Computed values

- Pd2Ni2GeSi [P4mm, tetragonal], neutral palladium vacancy defect (next to 4 Ge, 4 Ni, 4 Pd and 1 Si), periodic cell with 24 atoms: r2SCAN meta-GGA N(E) within ~0.4 eV of E_F 0.248 states/eV per atom
- Ti8CN4 [P-4m2, tetragonal], tin at the titanium position (site 1 of 4), 1 out of 16: r2SCAN meta-GGA N(E) within ~0.4 eV of E_F 0.537 states/eV per atom
- In2GaBSb4 [Pmm2], neutral Ga-on-In antisite, 32-atom cell, from the pure elements: DFT-LDA (remark: doubtful: it includes the strain energy of another functional's geometry) formation energy -0.06 eV
- Sc3In2GaN6 [Amm2, orthorhombic], neutral nitrogen vacancy defect (site 1 of 6), periodic cell with 24 atoms: GGA-PBEsol average nearest-neighbor outward relaxation at the defect site -0.003 Å, greatest distance moved by any host atom 0.245 Å
- orthorhombic CaZrO3 [Pnma, orthorhombic], phosphorus at the oxygen position (4-fold site), 1 out of 24: DD-RSH-CAM calculated electronic gap between occupied and empty levels 2.635 eV, total magnetic moment per cell 1 Bohr magnetons, largest local magnetic moment (spin contribution) 0.350 Bohr magnetons
- ScAlTiO5 [Cmc21, orthorhombic], chlorine at the oxygen position (site 1 of 5), 1 out of 30: r2SCAN meta-GGA total magnetic moment per cell 1 Bohr magnetons, largest local magnetic moment (spin contribution) 0.481 Bohr magnetons
- RbNa2Bi [Pmmn, orthorhombic], (010) surface plane, 10.8 Å thick film: vdW-DF CBM depth below vacuum 2.03 eV
- PuSi2 [P6/mmm, hexagonal], neutral plutonium vacancy defect, periodic cell with 36 atoms: v2-sregTM (remark: not the ground state) N(E) within ~0.4 eV of E_F 1.424 states/eV per atom, spin polarization around the Fermi energy 62.34 %, total magnetic moment per cell 59.06 Bohr magnetons, largest local magnetic moment (spin contribution) 5.036 Bohr magnetons
- BaCu6SeTe6 [P2], I substituting for Te (site 2 of 4), 1 in 12: BEEF-vdW (remark: doubtful: it includes the strain energy of another functional's geometry) energy of substitution -0.38 eV
- WSSe [Pnma, orthorhombic], sheet, 1-layer slab: r2SCAN meta-GGA CBM depth below vacuum 3.74 eV
- Mg2InVO6 [R3, rhombohedral], neutral indium vacancy defect, 40-atom supercell, elemental reference states: HSE06 hybrid DFT (remark: doubtful: it includes the strain energy of another functional's geometry) formation energy 7.12 eV
- PdNi5Se8 [F-43m]: r2SCAN meta-GGA volume 18.1 Å³ per atom
- ordered InSe0.5S0.5 [P63mc, hexagonal]: PET-OMat-S+D3(BJ) (machine-learned potential) B_0 31 GPa
- Cd2GeAs4 [Pnma, orthorhombic], gallium at the germanium position, 1 out of 4: r2SCAN meta-GGA a-axis length 7.238 Å, unit-cell parameter b 7.497 Å, lattice parameter c 12.76 Å, average distance from the impurity site to the 4 nearest atoms 2.459 Å, volume change per atom -0.308 %
- Ti3Ta2NbRu6 [P4mm], neutral Ti vacancy (site 1 of 3), 24-atom cell: WC N(E) within ~0.4 eV of E_F 0.632 states/eV per atom
- GaAl4B3P8 [Cm, monoclinic], neutral native gallium interstitial, periodic cell with 32 atoms: r2SCAN meta-GGA greatest distance moved by any host atom 1.018 Å
- Pb3SnS4 [Pmm2], neutral Sn interstitial, 32-atom cell, from the pure elements: vdW-DF-cx (remark: doubtful: it includes the strain energy of another functional's geometry) formation energy 3.23 eV
- MgSnCoF6 [P312, trigonal], (11-20) surface plane, 5.3 Å thick film: r2SCAN meta-GGA calculated energy band gap 2.07 eV
- SrPb4Se5 [Immm, orthorhombic]: r2SCAN meta-GGA (remark: doubtful) electron band mass 0.36 mₑ
- MgLa2Y [I-4m2, tetragonal], (100) surface plane, 4.9 Å thick film: HISS work function Φ 2.65 eV
- MnSi2 [I4/mmm, tetragonal]: GGA-PBEsol stiffness matrix element C12 181.3 GPa, stiffness matrix element C13 111.5 GPa, stiffness matrix element C33 464.4 GPa, stiffness matrix element C44 178.2 GPa, largest local magnetic moment (spin contribution) 0.992 Bohr magnetons, magnetocrystalline anisotropy energy E_MCA (positive favors an easy axis) 0.009 meV atom⁻¹
- AgSbO2 [P21/m, monoclinic]: SevenNet-l3i5 (machine-learned potential) volume 18.6 Å³ per atom
- yavapaiite-type BaHfP2O8, germanium at the phosphorus position, 1 out of 6: r2SCAN+D3(BJ) energy of substitution 5.43 eV
- ScAg3As2O7N [Cm, monoclinic], long dopant–dopant distance: r2SCAN+rVV10 total magnetic moment per cell 2 Bohr magnetons, largest local magnetic moment (spin contribution) 0.630 Bohr magnetons